PBEsol ΔSCF on HSE06 geometries predicts that a Hf atom (bonded to 6 O at 2.00 to 2.32 Å; 0.0 Å from the defect's centre; 2.0 Å into the amorphous HfO2 from the interface) at a regular Hf atom (as a self-trapping site) (charge -2; 2.0 Å into the amorphous HfO2 from the interface) in a stack of amorphous SiO2 capped with amorphous HfO2 (remark: atoms' shifts narrowly missed their lab check; one small model of the interface; includes a wider rearrangement of the stack; the frozen core made Hf's shifts 21% too large in test molecules) has a core-level Hf 4f binding-energy shift (relative to the mean line inside the amorphous HfO2 without the defect) of -1.55 eV, an initial-state part of the Hf 4f shift (relative to the mean line inside the amorphous HfO2 without the defect) of -0.96 eV and a final-state (screening) part of the Hf 4f shift (relative to the mean line inside the amorphous HfO2 without the defect) of -0.59 eV. HSE06 ΔSCF on r2SCAN geometries gives interstitial Rh in monoclinic HfO2 (P21/c) (charge +1, atom: Hf with 7 O at 2.08 to 2.24 Å and 1 Rh at 2.51 Å, 2.5 Å from the defect) (remark: such values missed their lab check, which had only other elements; the frozen core may make Hf's shifts 10 to 20% too large) a core-level Hf 4f binding-energy shift (relative to the perfect crystal) of 0.00 eV.